Q: What does RPBE give for palladium at the coincidence-lattice interface of molybdenum (110) with the nitrogen-terminated (111) face of TiN (interfacial solute density of one atom per 0.98 nm², 14:13 surface cells in coincidence at 0.8°, TiN side strained by 0.2% and -2.7%) (remark: the same calculation in r2SCAN missed its lab check; an idealized interface, with no sites tried inside the TiN; the fracture surfaces are metastable)?
A: The change in Griffith work of interfacial separation per solute atom (Rice-Wang, negative if embrittling), solute on the molybdenum fracture surface is -1.16 eV.

Task: estimate the r2SCAN meta-GGA result for Zr solute at the (21-31) twin boundary in hexagonal close-packed Ru (area per solute atom of 0.93 nm²) (remark: only its sign was checked against measurements; the host has moments that may be an artifact).
Answer: free-surface minus interface segregation energy per solute atom (Rice-Wang, negative = embrittling), with the most stable site on either fracture surface -0.69 eV and segregation-induced change in ideal work of fracture per unit area, solute at its most stable site on either fracture surface -0.12 J/m²